Calculated properties

Within Boltzmann equation in the hybrid HSE06, the calcium vanadium oxide CaV₂O₅ (Pmmn) (remark: without scattering by spins) is found to have a lattice thermal conductivity anisotropy ratio κ_max/κ_min at room temperature (BTE, HSE06) of 1.94, a min. principal κL (300 K, BTE, HSE06) of 3.61 W m-1 K-1 and a directionally averaged HSE06 κL at room temperature of 5.49 W m-1 K-1. the Pd-Zn-Al compound Pd₂ZnAl (Fm-3m) (spin-orbit: if heavy) was studied in phonons alone in r²SCAN, at 300 K, where its phonon contribution to the electrical resistivity at room temperature equals 7.20 μΩ cm and its conduction-electron mean free path at room temperature calculated with r2SCAN plus any correction for spin-orbit interaction equals 13.4 nm. Gd2CuTiO6 (P21/c) was studied in r²SCAN+U, where its bulk modulus B equals 169 GPa. ThZrSe6 (Pm) (carriers: electrons) was studied in HSE06 with spin-orbit coupling where it matters, over all directions, where its electron band mass equals 0.41 m0.